Q: What does DFT (LDA) give for Janus monolayer PbGeTe<sub>2</sub> of SnS type with Ge–Te in the top sublayer and Pb–Te in the bottom sublayer (polar displacement along the cell diagonal, own relaxed lattice) (remark: not checked against measurements)?
A: The energy measured from that of the polar phase is 8.13 meV per 4-atom cell.

Q: What does DFT-r2SCAN give for 1L PbSnSeTe (SnS-type, top Sn/Se, bottom Pb/Te) (paraelectric phase, on the ferroelectric lattice) (remark: not checked against measurements)?
A: The energy measured from that of the polar phase is 157.81 meV per 4-atom cell.

Task: estimate the r2SCAN+rVV10 result for an SnS-type monolayer of SnGeSeTe (Ge and Te above, Sn and Se below) (in a form with the polar displacement along the diagonal, on its own relaxed lattice) (remark: not checked against measurements).
Answer: energy measured from that of the polar phase 19.92 meV per 4-atom cell

Task: estimate the HSE06 on r2SCAN+rVV10 geometries result for Janus monolayer Ge<sub>2</sub>STe of SnS type with Ge–S in the top sublayer and Ge–Te in the bottom sublayer (paraelectric phase, on the ferroelectric lattice) (remark: not checked against measurements).
Answer: energy measured from that of the polar phase 494.91 meV per 4-atom cell

Task: estimate the DFT (LDA) result for an SnS-type monolayer of PbSnSSe (Sn and S above, Pb and Se below) (in a form with no polar shift, on the polar form's lattice) (remark: not checked against measurements).
Answer: energy measured from that of the polar phase 30.49 meV per 4-atom cell

Q: What does DFT-r2SCAN give for an SnS-type monolayer of SnGeTe2 (Ge and Te above, Sn and Te below) (in a form with the polar displacement turned along the zigzag axis, on the polar form's lattice) (remark: not checked against measurements)?
A: The energy measured from that of the polar phase is 144.07 meV per 4-atom cell.

Task: estimate the DFT-r2SCAN result for ML SnS (SnS structure) (at +4% biaxial strain, in a form that is relaxed from a start with the two planes slid opposite ways, and the metals close together between the chalcogens, on the polar form's lattice) (remark: not checked against measurements).
Answer: energy measured from that of the polar phase 205.95 meV per 4-atom cell

Task: estimate the DFT-PBEsol result for Janus monolayer Sn<sub>2</sub>STe of SnS type with Sn–S in the top sublayer and Sn–Te in the bottom sublayer (with no polar displacement, on its own relaxed lattice) (remark: not checked against measurements).
Answer: energy measured from that of the polar phase 64.34 meV per 4-atom cell

Q: What does DFT-r2SCAN give for an SnS-type monolayer of Pb2SSe (Pb and S above, Pb and Se below) (in a form with no polar shift, on its own relaxed lattice) (remark: not checked against measurements)?
A: The energy measured from that of the polar phase is 6.05 meV per 4-atom cell.

Task: estimate the DFT (LDA) result for an SnS-type monolayer of SnSe (at +4% strain along the zigzag axis with the other axis held, in a form that is relaxed from a start with the two planes slid opposite ways, and the metals close together between the chalcogens, on the polar form's lattice) (remark: not checked against measurements; the polar form is unstable).
Answer: energy measured from that of the polar phase 397.25 meV per 4-atom cell

Q: What does DFT-r2SCAN give for Janus monolayer SiGeSe<sub>2</sub> of SnS type with Si–Se in the top sublayer and Ge–Se in the bottom sublayer (polar displacement along the cell diagonal, own relaxed lattice) (remark: not checked against measurements; the gap closes away from the polar form, so it's sensitive to the k-mesh)?
A: The energy measured from that of the polar phase is 164.73 meV per 4-atom cell.

Q: What does r2SCAN+rVV10 give for 1L SnSiSeTe (SnS-type, top Si/Te, bottom Sn/Se) (with no polar displacement, on its own relaxed lattice) (remark: not checked against measurements; the gap closes away from the polar form, so it's sensitive to the k-mesh)?
A: The energy measured from that of the polar phase is 68.24 meV per 4-atom cell.

Task: estimate the r2SCAN+rVV10 result for 1L PbGeSSe (SnS-type, top Ge/Se, bottom Pb/S) (in a form that is relaxed from a start with the two planes slid opposite ways, and the metals close together between the chalcogens, on the polar form's lattice) (remark: not checked against measurements).
Answer: energy measured from that of the polar phase 353.67 meV per 4-atom cell

Task: estimate the DFT-PBEsol result for ML GeSe (structure type: SnS) (at +2% strain along the armchair axis with the other axis held, in a form that is relaxed from a start with the two planes slid opposite ways, and the metals close together between the chalcogens, on the polar form's lattice) (remark: not checked against measurements; the gap closes, so it's sensitive to the k-mesh).
Answer: energy measured from that of the polar phase 74.55 meV per 4-atom cell